First-principles data

When CsCl-type LaIn in Pm-3m, no. 221 is calculated with LDA (VWN), the density of states within about 0.4 eV of the Fermi level is 0.814 states/eV per atom.